r²SCAN predicts that monoclinic Rh₃Cu₇ in C2/m has an ε″ (interband, 3 eV) of 12 and an ε″ (interband, 5 eV) of 5.0.
r²SCAN predicts that tetragonal VZnAl₂ in P4/mmm has an ε″ (interband, 3 eV) of 16 and an ε″ (interband, 5 eV) of 16.
r²SCAN predicts that orthorhombic La₃Mg₄Ir₄ in Immm has an ε″ (interband, 3 eV) of 15 and an ε″ (interband, 5 eV) of 6.7.
r²SCAN gives cubic TiWFe₄ in F4̄3m an ε″ (interband, 3 eV) of 20 and an ε″ (interband, 5 eV) of 10.
r²SCAN gives orthorhombic Rh₅GeSi₂ in Pbam an ε″ (interband, 3 eV) of 14 and an ε″ (interband, 5 eV) of 8.4.
r²SCAN gives monoclinic Y₂PtCu in P2₁/m an ε″ (interband, 3 eV) of 8.5 and an ε″ (interband, 5 eV) of 6.9.
r²SCAN predicts that tetragonal Sr₂Pd₃AuGa₄ in P4̄m2 has an ε″ (interband, 3 eV) of 4.2 and an ε″ (interband, 5 eV) of 4.4.
r²SCAN gives monoclinic Au₅Zn₂Al₂ in C2/m an ε″ (interband, 3 eV) of 8.1 and an ε″ (interband, 5 eV) of 3.5.
r²SCAN predicts that monoclinic ScZr₅C₆ in C2/m has an ε″ (interband, 3 eV) of 8.9 and an ε″ (interband, 5 eV) of 8.2.
r²SCAN gives monoclinic Sr₂AgZn₆Al in C2/m an ε″ (interband, 0.5 eV) of 102, an ε″ (interband, 0.75 eV) of 65, an ε″ (interband, 1 eV) of 42, an ε″ (interband, 1.25 eV) of 31, an ε″ (interband, 1.5 eV) of 24 and an ε″ (interband, 2 eV) of 17.
r²SCAN predicts that orthorhombic HfTi₅Fe₆ in Cmmm has an ε″ (interband, 0.5 eV) of 19, an ε″ (interband, 0.75 eV) of 20, an ε″ (interband, 1 eV) of 19, an ε″ (interband, 1.25 eV) of 18, an ε″ (interband, 1.5 eV) of 21 and an ε″ (interband, 2 eV) of 37.
r²SCAN gives hexagonal Y₂PtAs₂ in P6₃mc an ε″ (interband, 0.5 eV) of 12, an ε″ (interband, 0.75 eV) of 3.4, an ε″ (interband, 1 eV) of 8.6, an ε″ (interband, 1.25 eV) of 16, an ε″ (interband, 1.5 eV) of 21 and an ε″ (interband, 2 eV) of 14.
r²SCAN gives tetragonal Ti₂RuIr in P4/mmm an ε″ (interband, 0.5 eV) of 49, an ε″ (interband, 0.75 eV) of 28, an ε″ (interband, 1 eV) of 19, an ε″ (interband, 1.25 eV) of 17, an ε″ (interband, 1.5 eV) of 17 and an ε″ (interband, 2 eV) of 25.
r²SCAN gives monoclinic Pd₅Pt₂In₂ in C2/m an ε″ (interband, 3 eV) of 9.8 and an ε″ (interband, 5 eV) of 5.8.
r2SCAN+rVV10 gives tetragonal Sr₂CaAg₃Bi₄ in P4̄m2 an ε″ (interband, 0.5 eV) of 5.5, an ε″ (interband, 0.75 eV) of 13, an ε″ (interband, 1 eV) of 7.3, an ε″ (interband, 1.25 eV) of 7.0, an ε″ (interband, 1.5 eV) of 7.1 and an ε″ (interband, 2 eV) of 14.
r²SCAN gives orthorhombic ScPtZn in Cmcm an ε″ (interband, 0.5 eV) of 45, an ε″ (interband, 0.75 eV) of 35, an ε″ (interband, 1 eV) of 32, an ε″ (interband, 1.25 eV) of 24, an ε″ (interband, 1.5 eV) of 16 and an ε″ (interband, 2 eV) of 11.
r²SCAN predicts that orthorhombic TiVB₄ in Immm has an ε″ (interband, 3 eV) of 13 and an ε″ (interband, 5 eV) of 9.3.
r²SCAN predicts that cubic ZrPd₇ in Fm3̄m has an ε″ (interband, 3 eV) of 13 and an ε″ (interband, 5 eV) of 7.8.
r²SCAN predicts that orthorhombic Pd₃Pt₃In₂ in Pmmm has an ε″ (interband, 3 eV) of 13 and an ε″ (interband, 5 eV) of 6.7.
r²SCAN gives Y2Ni3AuGe4 in P-4m2 an ε″ (interband, 3 eV) of 11 and an ε″ (interband, 5 eV) of 9.7.
r²SCAN predicts that orthorhombic Zr₃IrN in Cmcm has an ε″ (interband, 0.5 eV) of 54, an ε″ (interband, 0.75 eV) of 42, an ε″ (interband, 1 eV) of 30, an ε″ (interband, 1.25 eV) of 31, an ε″ (interband, 1.5 eV) of 29 and an ε″ (interband, 2 eV) of 18.
r2SCAN+rVV10 predicts that trigonal TaNbCSe₂ in P3m1 has an ε″ (interband, 3 eV) of 13 and an ε″ (interband, 5 eV) of 11.
r²SCAN predicts that cubic ZrNiIrIn in F4̄3m has an ε″ (interband, 3 eV) of 17 and an ε″ (interband, 5 eV) of 12.
r²SCAN gives monoclinic Sr₂AlGe₂ in C2/m an ε″ (interband, 3 eV) of 13 and an ε″ (interband, 5 eV) of 6.2.